Computed values

InAlN2 (space group P3m1, #156), (11-20) face, 8.3 Å film by hybrid DFT (HSE06) => theoretical smallest direct gap 2.013 eV [experimental value: Al0.5In0.5N (alloy, wurtzite, P63mc): optical gap = 2.56 eV (film, sputtered on sapphire, degenerate n-type 10^20-10^21 cm-3, Burstein-Moss shifted)]
BiSbTe3 (space group R3m, #160) by vdW-DF => theoretical smallest direct gap 0.188 eV
Sc2F3Br3 (space group R3), sheet, 5 layers by PBE0+D3(BJ) (remark: doubtful: the step to a band edge, which was taken from another method's bands, may not hold here) => theoretical smallest direct gap 1.921 eV
Mo4Se5S3 (space group Cm, #8) by rev-vdW-DF2 => theoretical smallest direct gap 1.371 eV
arsenious oxide (space group Fdd2, #43), ultrathin sheet, 1 layer by PBE+D2 => theoretical smallest direct gap 4.232 eV [experimental value: bulk As2O3 (monoclinic, P21/c): band gap = 4.0 eV]
silicon(IV) oxide, thin film exposing the (0001) face, about 9 Å thick, with S for the outermost O by PBE0@PBE => theoretical smallest direct gap 4.904 eV
Pb6S5Se (space group P-3m1, #164), (10-10) face, 7.3 Å film by HSE06@PBE => theoretical smallest direct gap 1.579 eV
WMoO6 (space group Pmn21, #31), ultrathin sheet, 1 layer by rev-vdW-DF2 => theoretical smallest direct gap 2.139 eV